According to HSEsol, a (11-20)-oriented surface of trigonal AlB2P3 in P3m1, No. 156 (5.1 Å thick film) (remark: doubtful: the k-mesh, or the interpolation on it, may be too coarse) has a vacuum work function of 5.72 eV.
At the PBEsol level, a (11-20)-oriented surface of trigonal B2AlAsSb2 in P3m1, No. 156 (7.6 Å thick film) shows an ionization potential (IP) of 4.89 eV.